Calculated properties

| Compound | Symmetry | System | Theory | ³⁵Cl nuclear quadrupole coupling constant e²qQ/h [MHz] | net unpaired spin inside the atomic Voronoi polyhedron [electrons] |
|---|---|---|---|---|---|
| monoclinic ZrO2 | P21/c | Cl on O's site next to F on O's site, charge +1, spin 1/2, on the O site with 3 Zr at a mean 2.09 Å and the O site with 3 Zr at a mean 2.09 Å, about C1 symmetry, nucleus: Cl with 3 Zr at 2.45 to 2.64 Å, 1 F at 2.61 Å and 3 O at 2.69 to 2.79 Å, part of the defect, 2.45 Å from the atom with the most spin | r2SCAN on HSE06 geometries | 10.1 | 0.020 |